| Formula | Symmetry | Method | Result |
|---|---|---|---|
| O6Pr2RhSc | P21/c | r²SCAN | electron density of states mass 2.0 m_e; effective density of conduction states at 300 K 7.3e+19 per cm³; distance to the next conduction band 0.00 eV; hole mass 3.9 m_e; hole density of states mass 7.5 m_e; effective density of valence states at 300 K 5.1e+20 per cm³ |
| BaPuS3 | Pnma | r²SCAN+rVV10 | electron density of states mass 4.4 m_e; effective density of conduction states at 300 K 2.4e+20 per cm³; distance to the next conduction band of its spin 0.00 eV; distance to the conduction bottom of the other spin 1.19 eV; hole mass 1.8 m_e; hole density of states mass 1.2 m_e |
| Cd2PtO4 | Pbam | r²SCAN | electron density of states mass 0.28 m_e; effective density of conduction states at 300 K 3.7e+18 per cm³; distance to the next conduction band 0.48 eV; hole mass 1.3 m_e; hole density of states mass 1.3 m_e; effective density of valence states at 300 K 3.9e+19 per cm³ |
| F12Li3Na3V2 | R-3c | r²SCAN+U | electron density of states mass 26 m_e; effective density of conduction states at 300 K 3.3e+21 per cm³; distance to the next conduction band of its spin 0.00 eV; distance to the conduction bottom of the other spin 1.24 eV; hole density of states mass 13 m_e; effective density of valence states at 300 K 1.2e+21 per cm³ |
| MnSr2Te3 | Pnma | r²SCAN+rVV10 | electron density of states mass 0.72 m_e; effective density of conduction states at 300 K 1.5e+19 per cm³; distance to the next conduction band of its spin 0.02 eV; hole mass 1.6 m_e; hole density of states mass 1.4 m_e; effective density of valence states at 300 K 4e+19 per cm³ |
| SrSe3 | Pc | r²SCAN+rVV10 | electron density of states mass 1.2 m_e; effective density of conduction states at 300 K 3.2e+19 per cm³; distance to the next conduction band 0.10 eV; hole mass 0.44 m_e; hole density of states mass 0.62 m_e; effective density of valence states at 300 K 1.2e+19 per cm³ |
| Ti6CBr12 | P-1 | r²SCAN+U+rVV10 | electron density of states mass 17 m_e; effective density of conduction states at 300 K 1.8e+21 per cm³; distance to the next conduction band of its spin 0.05 eV; hole mass 29 m_e; hole density of states mass 14 m_e; effective density of valence states at 300 K 1.3e+21 per cm³ |
| HfO4V | C2/m | r²SCAN+U | electron density of states mass 8.4 m_e; effective density of conduction states at 300 K 6.1e+20 per cm³; distance to the next conduction band of its spin 0.00 eV; distance to the conduction bottom of the other spin 0.67 eV; hole mass 4.5 m_e; hole density of states mass 6.0 m_e |
| Fe10O11 | P-1 | r²SCAN+U | electron density of states mass 22 m_e; effective density of conduction states at 300 K 2.6e+21 per cm³; distance to the next conduction band of its spin 0.00 eV; hole density of states mass 26 m_e; effective density of valence states at 300 K 3.3e+21 per cm³; distance to the next valence band of its spin 0.01 eV |
| F6KRb2Rh | I4/m | r²SCAN | electron density of states mass 6.0 m_e; effective density of conduction states at 300 K 3.6e+20 per cm³; distance to the next conduction band 0.04 eV; hole mass 31 m_e; hole density of states mass 38 m_e; effective density of valence states at 300 K 5.9e+21 per cm³ |
| CuMg30MnO32 | P4/mmm | r²SCAN+U | electron density of states mass 7.7 m_e; effective density of conduction states at 300 K 5.4e+20 per cm³; distance to the next conduction band of its spin 2.99 eV; distance to the conduction bottom of the other spin 3.15 eV; hole mass 13 m_e; hole density of states mass 7.2 m_e |
| BaBe2Cl8Sn | R-3 | r²SCAN+rVV10 | electron density of states mass 4.3 m_e; effective density of conduction states at 300 K 2.2e+20 per cm³; distance to the next conduction band 0.00 eV; hole mass 3.3 m_e; hole density of states mass 8.8 m_e; effective density of valence states at 300 K 6.6e+20 per cm³ |
| Br5IRb2Tc | I4mm | r²SCAN+rVV10 | electron density of states mass 2.9 m_e; effective density of conduction states at 300 K 1.3e+20 per cm³; distance to the next conduction band of its spin 0.07 eV; hole mass 1.2 m_e; hole density of states mass 2.9 m_e; effective density of valence states at 300 K 1.2e+20 per cm³ |
| F5NaRbSc | C2/c | r²SCAN | electron density of states mass 2.7 m_e; effective density of conduction states at 300 K 1.1e+20 per cm³; distance to the next conduction band 0.02 eV; hole mass 21 m_e; hole density of states mass 22 m_e; effective density of valence states at 300 K 2.6e+21 per cm³ |
| Li2MnS4Zr | P2/m | r²SCAN | electron density of states mass 0.98 m_e; effective density of conduction states at 300 K 2.4e+19 per cm³; distance to the next conduction band of its spin 0.56 eV; hole mass 1.0 m_e; hole density of states mass 1.9 m_e; effective density of valence states at 300 K 6.4e+19 per cm³ |
| FrGaS2 | C2/c | r²SCAN+rVV10 | electron density of states mass 0.31 m_e; effective density of conduction states at 300 K 4.4e+18 per cm³; distance to the next conduction band 0.41 eV; hole mass 3.0 m_e; hole density of states mass 5.2 m_e; effective density of valence states at 300 K 2.9e+20 per cm³ |